Simulation summary

| Compound | Symmetry | System | Theory | Remark | Result |
|---|---|---|---|---|---|
| Cu3Sn | P63/mmc | +2.25% [1-100]/[11-20] shear strain | PET-OMAD-S (machine-learned potential) | - | energy relative to the unstrained cell 0.322 meV/atom; shear stress 0.647 GPa |
| ZrAgAl | P-6m2 | uniaxially strained by -1.5% along [0001] | MACE-MPA-0 (machine-learned potential) | - | energy relative to the unstrained cell 1.237 meV/atom; uniaxial stress, positive in tension -1.392 GPa |
| Ba2TiMnSe6 | P-3m1 | +1.5% biaxial strain in the (0001) plane | SevenNet-l3i5 (machine-learned potential) | not the ground state | energy relative to the unstrained cell 2.383 meV/atom; mean in-plane stress, positive in tension 0.945 GPa |
| Ta8AlGaGe2 | P422 | +1.2% (001) biaxial strain | HISS+SOC | doubtful | energy relative to the unstrained cell 6.639 meV/atom |
| delafossite YCuO2 | R-3m | uniaxially strained by -1% along [11-20] | LDA | - | energy relative to the unstrained cell 0.784 meV/atom; uniaxial stress, positive in tension -1.599 GPa |
| SiTe2 | I-42d | uniaxially strained by -1.6% along [001] | r²SCAN | - | energy relative to the unstrained cell 0.336 meV/atom; uniaxial stress, positive in tension -0.197 GPa |
| Sr2LuWO6 | C2/m | +6.75% [100]/[010] shear strain | PET-OMAD-S (machine-learned potential) | - | energy relative to the unstrained cell 6.181 meV/atom; shear stress 2.553 GPa |
| Al4P2AsSb | Amm2 | +1.5% biaxial strain in the (001) plane, other dimensions held | PBEsol | - | energy relative to the unstrained cell 5.005 meV/atom; mean in-plane stress, positive in tension 2.297 GPa |
| Rb2Zn2OSe2 | C2/m | uniaxially strained by +1% along [100] | r²SCAN | - | energy relative to the unstrained cell 0.658 meV/atom; uniaxial stress, positive in tension 0.872 GPa |
| Li3N | Pm-3m | +1% uniaxial strain along [001] | vdW-DF-cx | - | energy relative to the unstrained cell 0.455 meV/atom; uniaxial stress, positive in tension 1.007 GPa |
| rhombohedral Sb2Te3 | R-3m | +3.6% [1-100]/[11-20] shear strain | MACE-MPA-0+D3(BJ) (machine-learned potential) | - | energy relative to the unstrained cell 2.844 meV/atom; shear stress 0.802 GPa |
| MgLaCuP2 | P3m1 | -1.6% biaxial strain in the (11-20) plane | r2SCAN+SOC | - | energy relative to the unstrained cell 5.542 meV/atom; mean in-plane stress, positive in tension -2.754 GPa |
| AgLi2PS4 | I-42m | +6.75% [100]/[001] shear strain | r²SCAN | - | energy relative to the unstrained cell 5.481 meV/atom; shear stress 1.317 GPa |
| rhombohedral WS2 | - | +1.5% [1-100]/[11-20] shear strain | GFN1-xTB (tight binding) | - | energy relative to the unstrained cell 1.000 meV/atom; shear stress 1.259 GPa |
| 4H-SiC | - | -1.2% (0001) biaxial strain | PBEsol | - | energy relative to the unstrained cell 5.932 meV/atom; mean in-plane stress, positive in tension -7.553 GPa |
| Si2SnGe | Cc | uniaxially strained by -1% along [001] | PBEsol | - | energy relative to the unstrained cell 0.890 meV/atom; uniaxial stress, positive in tension -1.196 GPa |
| HgMg3Se3Te | P3m1 | -2.4% (11-20) biaxial strain | PBEsol+D3 | doubtful: this method may have relaxed the cell to another structure than the given one | energy relative to the unstrained cell 1.571 meV/atom; mean in-plane stress, positive in tension -0.286 GPa |
| omega-Ti | - | uniaxial ε_[0001] = +1.5%, ε⊥ = 0 | PET-MAD-S 1.6 (machine-learned potential) | - | energy relative to the unstrained cell 2.840 meV/atom; uniaxial stress, positive in tension 3.440 GPa |
| Y3AlN | Pm-3m | +1.6% biaxial strain in the (111) plane, other dimensions held | PET-OMAD-S (machine-learned potential) | - | energy relative to the unstrained cell 7.214 meV/atom; mean in-plane stress, positive in tension 3.310 GPa |
| cubic Laves phase TaCr2 | - | +2.25% biaxial strain in (111), no Poisson relaxation | PET-OMat-S (machine-learned potential) | - | energy relative to the unstrained cell 22.00 meV/atom; mean in-plane stress, positive in tension 10.88 GPa |
| ScGaAlN3 | Imm2 | uniaxially strained by -0.75% along [010] | PET-OMat-S (machine-learned potential) | - | energy relative to the unstrained cell 0.444 meV/atom; uniaxial stress, positive in tension -1.899 GPa |
| LiNbO3-type MgTiO3 | R3c | -1.5% uniaxial strain along [0001], other dimensions held | rigid-ion Morse (force field) | - | energy relative to the unstrained cell 2.418 meV/atom; uniaxial stress, positive in tension -5.104 GPa |
| Zr2VAl3 | R-3m | uniaxially strained by +2.4% along [0001] | PET-OMat-S (machine-learned potential) | - | energy relative to the unstrained cell 4.560 meV/atom; uniaxial stress, positive in tension 3.535 GPa |
| La4N2S3 | C2/c | uniaxially strained by +1.5% along [010] | PET-MAD-S 1.6 (machine-learned potential) | - | energy relative to the unstrained cell 1.561 meV/atom; uniaxial stress, positive in tension 1.405 GPa |